With PBEsol, we obtain for a single Ru adatom on Ru(0001) with 25% of the surface-layer atoms replaced by Mg (remark: the added element's arrangement is assumed) a shortest interatomic distance to Ru at the top of the lowest hopping barrier of 2.19 angstrom, an adatom height at the transition state of the easiest hop, relative to the clean surface's outermost atom of 1.28 angstrom, a net Bader charge at the saddle point of the lowest-energy hopping path of -0.40 e and a magnitude of the adatom's Hirshfeld spin moment at the transition state of the lowest-barrier hop of 0.00 μB.